First-principles data

formula & symmetry & system & method & remark & result \\
\hline
Cu on Si at the coincident-site interface of tetragonal MoSi2 (110) and bcc Ta (110) & - & substituting for Si 1.2 Å from the interface plane, one solute atom per 1.06 nm², matched at 3:7 surface cells, rotated by 24.7°, Ta strained by 1.4% and -3.1% & DFT (r2SCAN) & not checked against measurements; an idealized interface, with no sites tried inside the Ta & solute segregation energy, referenced to a substitutional site in bulk MoSi2 (negative values favour segregation) 0.14 eV \\
Si-I & - & Pt_Si–Se_Si, in its lowest form at each charge & DD-r2SCAN & - & E(+2/+1) - E_VBM 0.27 eV; dε(+2/+1)/dP, referenced to the VBM -1 meV/GPa; d[EC − ε(+2/+1)]/dP -16 meV/GPa \\
zinc-blende BP & F-43m & Li on B's site & G0W0 from r2SCAN + r2SCAN relaxation energies & not converged with the cell's size; not checked against measurements & E(+1/0) - E_VBM 0.44 eV; E(0/-1) - E_VBM 0.84 eV; E(-1/-2) - E_VBM 1.34 eV \\
amorphous indium gallium zinc oxide with an atomic ratio of In:Ga:Zn = 4:1:1 & - & O atom (bonded to 1 In and 2 Ga; 2.95 Å from the defect) at an O vacancy holding one H (charge +1; as H on metal; the missing O was bonded to 2 In, 1 Ga and 1 Zn; nearest metals Ga at 1.9 Å, In at 2.3 Å, Zn at 2.5 Å, In at 2.7 Å and In at 3.9 Å) & DFT (r2SCAN) & such values missed their lab check; a learned potential made the glass & C_Q(¹⁷O) 5.97 MHz; quadrupolar asymmetry parameter ηQ 0.61 \\
m-HfO2 & - & La_Hf–Sn_Hf, charge 0, spin 1/2, about C1 symmetry, nucleus: O with 3 Hf at 2.05 to 2.12 Å, 2.7 Å from the atom with the most spin & hybrid DFT (HSE06) & - & isotropic hyperfine interaction with the oxygen-17 nucleus -5.42 MHz; ¹⁷O anisotropic hfi parameter (A∥ − a)/2 -4.50 MHz; nuclear quadrupole coupling constant of ¹⁷O 0.72 MHz; electric field gradient asymmetry parameter 0.87; site spin magnetisation (Voronoi-cell integration) 0.025 electrons; PAW-sphere s spin population of the atom 0.001 electrons \\
short-circuited Ru(0001)/Hf0.5Zr0.5O2(111)/Ru(0001) capacitor with a polar Pca2_1 film & - & 6 cation planes thick, ordered alloy, hcp Ru strained to fit the film, abrupt single-domain model, polarization counted from cubic fluorite, polarized from bottom to top, with one added O atom just above cation plane 4 from the bottom (by its place in the cubic fluorite), one per 45 Å², neutral cell & LDA on r2SCAN+rVV10 geometries & not checked against measurements; the added atom left the layer that it was put in & energy to add one O relative to O2 at 0 K, uncorrected -3.44 eV \\
subsurface interstitial C under the Al/Ru-terminated RuAl(110) surface & - & 1.3 C atoms/nm², most stable site 2.15 to 4.3 Å deep & rev-vdW-DF2 & this method missed its lab check on pure metals & energy of absorption of carbon with respect to gaseous CH4 minus 2 H2 (negative when exothermic) 2.13 eV; energy relative to the C adatom 0.93 eV \\
wet chemical oxidation of the Si-Si bond in silicon (cluster model SiH(SiH3)F-SiH3) by aqueous ClO⁻ & - & 3 further explicit waters, etchant at 1 mol/L, multistep oxidation & r2SCAN-D4/SMD//B3LYP-D4 & this method missed its lab check; only the oxidant's O transfer was searched, and its Cl transfer may be much faster & overall free-energy barrier ΔG‡ (25 °C, largest climb from the reactants or any earlier minimum) 34.5 kJ mol⁻¹; common logarithm of the transition-state theory (TST) rate per bond per second in 1 molar etchant at 25 °C 6.8 \\
Ta–O bond-breaking reaction in the etching of Ta2O5 by aqueous HF2⁻ with NH4⁺, modeled by the TaO(OH)2-OTaO(OH)2 cluster & - & 3 further explicit waters, etchant at 1 mol/L, its parts already together, a path on which the metal first binds the new group & PBE0-D3(BJ)/SMD//B3LYP-D4 & this method missed its lab check; the change with temperature is unreliable; rough, as its top isn't a saddle; the metal has fewer neighbors than in many solids, so may react far more easily than its film; the metal may hold too few waters; ωB97M-V's barriers on metals are below measured ones; forms with a further bridge, which can be much lower, were left out & log10 of the Eyring rate constant per bond (s⁻¹) at 80 °C and 1 M preassociated etchant 4.8 \\
ZrO2, tetragonal, S.G. P42/nmc, cation sites 3.12% Si and 3.12% Sn & - & stress-free, one quasi-random Zr30SiSnO64 cell & DFT (PBEsol) & not checked against measurements & shortest lattice parameter of the pseudocubic cell 5.063 Å; length of the middle pseudocubic axis 5.065 Å; longest pseudocubic axis 5.182 Å \\
a shorted capacitor of monoclinic (P21/c) HfO2 (001) between Ir(110) electrodes & - & 8 cation planes thick, clamped to the polar phase's lattice, twofold axis a along the polar phase's long axis, fcc Ir strained to fit the film, abrupt single-domain model, planes counted from an interface, mean of both sides & r2SCAN+rVV10 & not checked against measurements & DOS at the Fermi level in cation layer 1 0.066 per eV per cation; DOS at the Fermi level in cation layer 2 0.0041 per eV per cation; DOS at the Fermi level in cation layer 3 0.00024 per eV per cation; DOS at the Fermi level in cation layer 4 1.6e-05 per eV per cation \\
gaseous PHMe2 & - & name: dimethylphosphine & binary-encounter-Bethe (BEB) theory on G0W0 levels//ωB97X-D3(BJ) & not checked against measurements & total EI cross section (10 eV) 0.184 Å²; total EI cross section (12 eV) 0.624 Å²; total EI cross section (15 eV) 1.79 Å²; total EI cross section (20 eV) 4.38 Å²; total EI cross section (30 eV) 7.92 Å²; total EI cross section (50 eV) 10.5 Å² \\
reaction Al(CH3)2Cl* → Al(CH3)Cl* + CH3* on Al-terminated γ-TiAl(110) precovered with 8.8 Cl per nm² & - & 1.37 nm² cell & harmonic transition-state theory on rev-vdW-DF2 & this method missed its lab check on clean surfaces' barriers; the surface itself rearranges; the layer rearranges into a lower form than its reference; an adsorbed state may be short-lived; the layer has a lower arrangement that the search missed; the barrier may be far too high, as the path may not begin at the reactant's lowest pose; the saddle has no imaginary mode on a rigid slab; counts from the reactant's rearranged layer; the top may be too high, as its layer is in a higher form than the reactant's; the search may have missed a lower arrangement of the layer; may include a further rebuilding of the surface; the layer is metastable; the saddle is mainly another motion than the bond's breaking; may be too fast, as any rise to the separated fragments isn't counted & lg(k_fwd/s⁻¹) at 200 °C -8.7; lg(k_fwd/s⁻¹) at 300 °C -5.5; lg(k_fwd/s⁻¹) at 400 °C -3.3 \\
cubic RuSi & No. 221 & Cl randomly substituted for Si, 6.1 per 100 lattice sites, or 12% of the Si sites, atoms at rest, averaged over directions & r2SCAN + Kubo-Greenwood on PBEsol geometries & - & ρ_res 93.2 micro-ohm cm; specific residual resistivity of the defects ρ0/c 15 μΩ cm per % of sites \\
amorphous SiO2 on amorphous InGaZnO4 (model 2) & - & O vacancy (charge +2; 2.9 Å into the amorphous SiO2 from the interface; nearest its centre are O at 2.6 Å, O at 2.6 Å and O at 2.7 Å) in a stack & PBEsol on HSE06 geometries & atoms' shifts narrowly missed their lab check; one small model of the interface; includes a wider rearrangement of the stack; atoms move off their sites & initial-state O 1s BE shift due to the defect for the atom with the lower of 2 distinct values 2.6 Å from its center 0.42 eV; defect-induced chemical shift of the oxygen 1s binding energy (initial state, one atom, higher-valued of 2 environments at 2.6 Å from the defect centre) 0.64 eV; initial-state O 1s BE shift due to the defect for the atom with the lower of 2 distinct values 2.7 Å from its center 0.79 eV; defect-induced chemical shift of the oxygen 1s binding energy (initial state, one atom, higher-valued of 2 environments at 2.7 Å from the defect centre) 0.94 eV; defect-induced Si 2p BE shift in the initial-state approximation (one atom, 2.8 Å from the defect center) 0.60 eV; defect-induced In 3d BE shift in the initial-state approximation (one atom, 2.9 Å from the defect center) 1.17 eV \\
polar orthorhombic (Pca21) Hf0.5Zr0.5O2 with Y on 9.38% of the cation sites and V on 9.38% of the cation sites & - & stress-free, one quasi-random Hf13Zr13Y3V3O64 cell, single domain, axis 1 the long one and 3 along the polarization as counted from fluorite & DFT (PBEsol) & not checked against measurements; the polar phase is strongly distorted & e31 -3.55 C m⁻²; e32 -2.87 C m⁻²; e15 -0.98 C m⁻²; e24 0.82 C m⁻² \\